First-principles data

We ran r2SCAN meta-GGA on Sr₂GaNbO₆ (C2/m, monoclinic) and found that its average Bader volume per Sr atom is 15.6 Å^3, its average Bader volume per Ga atom is 6.8 Å^3, its average Bader volume per Nb atom is 8.6 Å^3 and its average Bader volume per O atom is 12.7 Å^3.